Computed values

Compound, Symmetry, Theory, Volume [Å³ per atom]
TaVCrCo, "I4/mmm, no. 139", PET-OMat-S (machine-learned potential), 13.4
Be8Se5O3, "Cm, no. 8", MS2, 12.7